Computed values

CaZnO2(001) (Pnma), d_slab = 16.0 Å by HISS → calculated energy gap 3.93 eV
PbPdF4 (I4/mcm), neutral Pd self-interstitial, cell size N_atoms = 24 by hybrid DFT (HSE06) → calculated maximum gap around the Fermi energy 1.845 eV, calculated energy separation between the highest filled and lowest empty states 1.845 eV